| Crystal | System | Functional | Remark | Transition level above valence band of Si (+1/0) [eV] |
|---|---|---|---|---|
| near-interface O vacancy with incorporated H in the SiO2/Si(001) stack | in the amorphous SiO2, 5.3 Å away from interface 1 | HISS | one site in one model; the same calculation in HSE06 missed its lab check | 1.16 |